DFT results

- Y3MnInS7 (P63): DFT-r2SCAN specific heat at constant volume at 298 K 0.417 J/g·K
- CaAlO(BO3) (Ccc2), free carriers (electrons): HSE06 with spin–orbit coupling 600 K Seebeck coefficient when doped to 1e+18 carriers per cubic centimeter -500 μV K⁻¹, 600 K Seebeck coefficient when doped to 1e+19 carriers per cubic centimeter -304 μV K⁻¹, 600 K Seebeck coefficient when doped to 1e+20 carriers per cubic centimeter -129 μV K⁻¹